Simulation summary

According to r²SCAN on HSE06 geometries, a substitutional Mn dopant in Si (charge +1, spin 1, about Td symmetry, nucleus: Si with 3 Si at 2.35 Å and 1 Mn at 2.49 Å, 2.49 Å from the atom with the most spin, mean of 4 alike) (remark: may be spin-contaminated; the isotropic part lacks core polarization) has an isotropic ²⁹Si hyperfine coupling a of 55.1 MHz and an axial ²⁹Si hyperfine coupling b (A∥ = a + 2b) of 11.9 MHz.